Calculated properties

ordered Mo0.5W0.5B4 (C2/m), +1.2% uniaxial strain along [001] by PET-MAD-S 1.6 (machine-learned potential) => volume 8.5 Å³ per atom
Zr3Cl4F2, atomically thin sheet, -0.75% uniaxial strain in its plane, at right angles to a shortest lattice vector by HSE06@PBE => electron affinity 2.48 eV
ordered Sn0.25Si0.75O2 (P2/m) by RPBE => calculated band gap 3.13 eV
zirconium aluminum carbide Zr5Al2C3 (R-3m) by DFT (PBEsol) => volume 16.2 Å³ per atom